Simulation summary

Formula & System & Method & Remark & C_Q (e²qQ/h) of ¹¹⁵In [MHz] & Electric field gradient asymmetry parameter \\
\hline
low-density amorphous structure of InGaZnO4 at 5.24 grams per cubic centimetre & In atom (with a share of the trapped electrons; neighbours O at 2.06, 2.21, 2.23, 2.31 and 2.33 Å; nearest metal In at 2.74 Å; 2.71 Å from the defect) at interstitial H (charge -1; as a hydroxyl; nearest metals Zn at 2.6 Å, In at 2.7 Å, In at 2.7 Å, Ga at 3.0 Å and Ga at 3.3 Å) & LAK on r²SCAN geometries & such values missed their lab check, which had only other elements; a learned potential made the glass; metals trap two of the electrons, and in HSE06 such forms are almost never as stable as charge +1; includes a lasting rearrangement of the glass & 253 & 0.12 \\